Simulation summary

Sc7P3 (P63mc); optB88-vdW//rev-vdW-DF2 (remark: not checked against measurements); ΔG_f(200 °C) in the harmonic approximation, relative to solid Sc and black P -1.005 eV per atom; ΔG_f(300 °C) in the harmonic approximation, relative to solid Sc and black P -1.003 eV per atom; ΔG_f(400 °C) in the harmonic approximation, relative to solid Sc and black P -1.001 eV per atom
β-PdCl2 (R-3, no. 148); RPBE//rev-vdW-DF2 (remark: not checked against measurements; counts from a falsely ferromagnetic state of an element; has imaginary modes); Δ_fG at T = 200 °C, harmonic, referenced to Pd(s) + Cl2(g) at p(Cl2) = 1 bar -0.156 eV per atom; Δ_fG at T = 300 °C, harmonic, referenced to Pd(s) + Cl2(g) at p(Cl2) = 1 bar -0.102 eV per atom; Δ_fG at T = 400 °C, harmonic, referenced to Pd(s) + Cl2(g) at p(Cl2) = 1 bar -0.049 eV per atom
TaP (I41md, no. 109); RPBE//rev-vdW-DF2 (remark: not checked against measurements); ΔG_f(200 °C) in the harmonic approximation, relative to solid Ta and black P -0.897 eV per atom; ΔG_f(300 °C) in the harmonic approximation, relative to solid Ta and black P -0.888 eV per atom; ΔG_f(400 °C) in the harmonic approximation, relative to solid Ta and black P -0.880 eV per atom
Sc3P2 (Pnma, no. 62); optB88-vdW//rev-vdW-DF2 (remark: not checked against measurements); ΔG_f(200 °C) in the harmonic approximation, relative to solid Sc and black P -1.344 eV per atom; ΔG_f(300 °C) in the harmonic approximation, relative to solid Sc and black P -1.340 eV per atom; ΔG_f(400 °C) in the harmonic approximation, relative to solid Sc and black P -1.335 eV per atom